Ca3BPO3 [P63/mmc] was studied in hybrid DFT (HSE06), where its computed widest gap near the Fermi level equals 3.281 eV and its computed gap between filled and empty levels equals 3.281 eV. Within DFT-PBEsol, orthorhombic BaCaSi(010) [Pnma, #62] (film thickness 10.0 Å) is found to have a surface energy of 0.69 J/m2. Within hybrid DFT (HSE06), a Cu atom occupying a Fe lattice site (Cu_Fe) in tetragonal ScFe4P2 [P4_2/mnm, #136] (1 of 16 replaced) (remark: doubtful: it includes the strain energy of another functional's geometry) is found to have a substitution energy of 0.48 eV. Within hybrid DFT (HSE06), a thin film exposing the (110) face of CaYIr (≈7-Å-thick layer) (remark: doubtful) is found to have an electron affinity of 3.03 eV. Within SevenNet-l3i5 (machine-learned potential), a Pb atom occupying an Al lattice site (Pb_Al) (site 3 of 3) in trigonal CuAl5 [P-3m1, #164] (1 of 20 replaced) is found to have a substitution energy of 1.41 eV. La4Cs4SeS3Te4 [R3m] was studied in DFT-PBEsol, where its mean electronic relative permittivity equals 5.900 and its long-wavelength refractive index (mean over directions) equals 2.429. A neutral P-on-Pd antisite defect (P_Pd) (4-fold site) in monoclinic La2Pd4P3 [C2, #5] (cell size N_atoms = 36) was studied in TM, where its density of states within about 0.4 eV of the Fermi level equals 0.321 states/eV per atom. Within PET-OMAD-S+D3(BJ) (machine-learned potential), rhombohedral Li4ZnN2(11-20) [R-3m, #166] (film thickness 5.4 Å) is found to have a surface energy of 1.36 J/m2. A neutral Li interstitial defect (Li_i) in trigonal CsAgPbF6 [P312, #149] (vs. pure elements, 27 atoms/cell) was studied in DFT (r2SCAN), where its defect formation energy equals -3.33 eV. Within DFT-PBEsol, Mg substituting for Bi in Ti6ZnBi [Pm-3] (1 in 4) (remark: doubtful: the average over energy may be far from the value at the Fermi level itself, and can even change the other way) is found to have a density of states within about 0.4 eV of the Fermi level of 1.355 states/eV per atom. Within hybrid DFT (HSE06), the (100) surface of CaSc2Pd2 [P4/mbm] (11.7 Å film) is found to have a computed band gap of 0.00 eV. Within MACE-MPA-0 (machine-learned potential), monoclinic La6P5S [C2/m, #12] is found to have an energy of formation of -1.73 eV/atom. Within optPBE-vdW, monoclinic Sr2CaMgCu4P4 [C2/m, #12] is found to have a computed band gap of 0.00 eV. Within HISS, a neutral In vacancy (V_In) (next to 2 Sb and 4 Se) in tetragonal In4SbSe3 [I4/mmm, #139] (cell size N_atoms = 32) is found to have a density of states within about 0.4 eV of the Fermi level of 0.254 states/eV per atom. Within hybrid DFT (HSE06), monoclinic Rb2SrSn2Se4 [C2/m, #12] is found to have a computed widest gap near the Fermi level of 1.185 eV and a computed gap between filled and empty levels of 1.185 eV. LiNbO3-type ZnGeO3 was studied in v2-sregTM, where its mean electron mass equals 0.23 m_e.